First-principles data

Formula & Symmetry & Method & Magnetic moment [μB/atom] \\
\hline
tetragonal BaMoS$_{4}$ & I4$_{1}$/a, tetragonal & DFT (r2SCAN) & 0.00 \\